- HfZr4Zn3 (P4/mmm): r²SCAN length of lattice vector a 3.281 Å, lattice parameter c 14.55 Å
- PbSe2 (I4/mcm), Cl_{Se}, 1/16 substitution: r²SCAN length of lattice vector a 6.499 Å, lattice parameter c 7.784 Å, avg. dopant–NN distance 2.961 Å, relative change in mean atomic volume 0.369 %
- Si4CGe3 (Pmm2), Bi substituting for Si (site 8 of 8), 6.25% Bi: r²SCAN length of lattice vector a 3.725 Å, length of lattice vector b 3.813 Å, lattice parameter c 21.33 Å, average distance from the dopant site to its 2 nearest neighbors 2.503 Å, relative change in mean atomic volume 3.187 %
- In2Te3 (Cm), Bi_{Te} (3-fold site), 1/21 substitution: GGA-PBEsol length of lattice vector a 7.521 Å, length of lattice vector b 13.10 Å, lattice parameter c 4.330 Å, average distance from the dopant site to its 3 nearest neighbors 2.897 Å, relative change in mean atomic volume -0.312 %